bare ruthenium (0001) facet, etch step Cl2(g) → 2 Cl (each on 3 Ru) (Cl2 breaking its Cl-Cl bond), cell area 1.01 nm² by r2SCAN+rVV10 (remark: not checked against measurements) → energy of reaction, separated reactants to product -5.68 eV
clean (110) surface of molybdenum, reaction C2H5S* → C2H5* + S* at a full inhibitor layer of diethyl sulfide (bound by Et2S → C2H5S* + C2H5*; 2.6 per nm²), supercell area of 1.54 nm² by optB88-vdW//r2SCAN+rVV10 (remark: r2SCAN+rVV10 missed its lab check on layers' densities and losses; other bonds change too; the products may lie far above their lowest places; the reference surface relaxed to a lower form) → heat of reaction at the DFT energy level (ΔE), to adsorbed products -0.58 eV
methylated amorphous SiO2 (a model of SiOCH), with 2.8 Si-CH3 and 1.4 OH per nm², reaction O-H* + SiMe2(tBu)(NMe2) → O-SiMe2(tBu)* + HNMe2 (SiMe2(tBu)(NMe2) = (tert-butyl)(dimethylamino)dimethylsilane), 1.45 nm² cell by ωB97M-V//r2SCAN+rVV10 with a CCSD(T) cluster correction (remark: not checked against measurements; one patch of a glass that a learned potential made; the slab may have a lower form) → E(adsorbed products) − E(separated reactants) -1.53 eV, net reaction energy with reactants and products at infinite separation -1.10 eV, E_des of the gaseous product 0.43 eV
decomposition of adsorbed cyclo[CH(O)CHCH2CH2CHCH] to adsorbed 1,3-cyclohexadiene and adsorbed O on Ir(211), chd: 1,3-cyclohexadiene by optB88-vdW//rev-vdW-DF2 (remark: not checked against measurements) → ΔE_rxn (species adsorbed separately) -1.51 eV